Task: estimate the rSCAN result for VNb2N3 [P-6m2] ((0001) biaxial strain, ε∥ = +3.6%, ε⊥ = 0).
Answer: N(E) within ~0.4 eV of EF 0.215 states/eV per atom

Q: What does DFT (PBEsol) give for CdMgTe2 [P3m1] ((0001) in-plane biaxial strain of -0.75%)?
A: The total (electronic + ionic) dielectric constant is 9.

Q: What does DFT (PBEsol) give for Be2C (beryllium carbide) [Fm-3m]?
A: The Poisson's ratio νH in the Hill approximation is 0.084, the longitudinal sound velocity vl (polycrystalline) is 14.49 km s⁻¹, the vt (polycrystal) is 9.764 km s⁻¹ and the Debye temperature from elastic constants is 1684 K.
Experiment gives it a Poisson's ratio of 0.1.

Q: What does DFT (PBEsol) give for PbSnSeTe [Pm]?
A: The E_f is -0.4 eV/atom.